TaNbP2 (space group Imm2), Ge substituting for P (next to 4 Nb and 2 Ta), 1 in 18 by GGA-PBEsol (remark: doubtful: it includes the strain energy of another functional's geometry) => substitution energy 1.8 eV
Pb4SnSe5 (space group I4/mmm), (100) surface, 4.3 Å film by GGA-PBEsol => mean distance to the nearest neighbour 2.803 Å, distance between the film's outermost nuclei 2.321 Å, shortest distance between two atoms 2.764 Å
Si3C2Ge (space group P3m1), (11-20) surface, 9.8 Å film by DFT-LDA => density of states within about 0.2 eV of the Fermi level 0.079 states/eV per atom
CaSn2CuO4 (space group P4mm) by r2SCAN+D3(BJ) => calculated band gap 0.0 eV
hexagonal PdNi(11-20) surface (space group P-6m2), 6.6 Å thin film by EAM (force field) => surface energy 1.7 J/m2
PdNb2S6 (space group C2/m) by DFT-LDA (remark: doubtful: it includes the strain energy of another functional's geometry) => energy of formation -1.0 eV/atom
GeSb2Se4 (space group R3m), sheet, 1 layer by DFT-LDA (remark: doubtful: the gap is so narrow that the bands may be crossed or inverted) => calculated band gap 0.0 eV
TaNb2C3 (space group Immm) by SevenNet-l3i5 (machine-learned potential) => volume 11 Å³/atom
monoclinic HfTaTe4 (space group P2/m), ultrathin sheet, 1-layer by r2SCAN+rVV10 => work function 4.6 eV
alpha-SnSe (space group Pnma) by MACE-MPA-0 (machine-learned potential) (remark: doubtful: it includes the strain energy of another functional's geometry) => energy of formation -0.4 eV/atom; vs experimental value: formation enthalpy = -88.7 kJ/mol (298.15 K)
corundum-type gallium oxide(0001) surface, 9.0 Å thin film by WC => electron affinity 4.1 eV; vs experimental value: Ga2O3 (β): electron affinity = 4 eV (bulk)
rhombohedral Zn3Al2S6 (space group R3), indium dopant on a zinc site (In_{Zn}), substituted fraction x = 1/9 by r2SCAN+rVV10 => net spin moment of the cell 1 μB, largest spin moment on one atom 0.270 μB
orthorhombic TaTi3Si2Ge2 (space group Pmmm), neutral tantalum vacancy (V_{Ta}), 32-site supercell, all Δμ = 0 relative to the elemental phases by PET-MAD-S 1.6 (machine-learned potential) => defect formation energy 0.7 eV
tetragonal dinickel boride (Ni2B) (space group I4/mcm), (100) surface plane, 7.5 Å thin film by DFT-LDA (remark: doubtful: it includes the strain energy of another functional's geometry) => surface energy 3.3 J/m2
tetragonal LaCu2Si2(100) surface (space group I4/mmm), 8.3 Å thin film by GGA-PBE => density of states within about 0.2 eV of the Fermi level 0.510 states/eV per atom
orthorhombic iron tetraboride(010) surface, 5.3 Å thin film by GGA-PBEsol => mean distance to the nearest neighbour 1.730 Å, distance between the film's outermost nuclei 4.646 Å, shortest distance between two atoms 1.619 Å
monoclinic SnGe5N8 (space group Pm) by SevenNet-l3i5 (machine-learned potential) => shear modulus (Hill average) 60.89 GPa, Young's modulus (Hill average) 159.7 GPa, highest zone-centre vibration of the computed cell 870.3 cm⁻¹, energy of mixing from Sn3N4 and Ge3N4 in the P63/m structure 35.54 meV/atom
tetragonal InLiO (space group P4/mmm) by GGA-PBEsol => lattice constant a 2.983 Å, lattice constant c 4.460 Å
hexagonal Pd4GeSi (space group P-6), neutral germanium vacancy (V_{Ge}) (9-fold site), 36-atom supercell by GGA-PBEsol => mean outward shift of the defect site's first shell of neighbours -0.100 Å, largest shift of a host atom 0.164 Å
orthorhombic tantalum pentoxide (Ta2O5) (space group Cmmm) by GGA-PBE (remark: doubtful: it includes the strain energy of another functional's geometry) => energy of formation -2.8 eV/atom; vs experimental value: Ta2O5 (phase not stated): formation enthalpy = -489 kcal/mol (298 K)
RhPt2 (space group P-3m1), Au substituting for Rh, under +1.5% of biaxial strain in the (0001) plane ({111} on the underlying cubic axes), 1 in 9 by GGA-PBE (remark: doubtful: the average over energy may be far from the value at the Fermi level itself, and can even change the other way) => density of states within about 0.4 eV of the Fermi level 1.660 states/eV per atom
rhombohedral zinc germanium nitride (ZnGeN2) (space group R3m), (11-20) surface plane, 4.8 Å thin film by GGA-PBE => surface energy 1.3 J/m2
monoclinic Be2Si2As3P (space group Pm) by GGA-PBE => density of states within about 0.4 eV of the Fermi level 0.077 states/eV per atom
monoclinic GeHf3Sn2N8 (space group Pm) by HSE06 hybrid DFT (remark: doubtful: it includes the strain energy of another functional's geometry) => energy of mixing from GeSn5N8 and GeHf5N8 in the Pm structure 12.02 meV/atom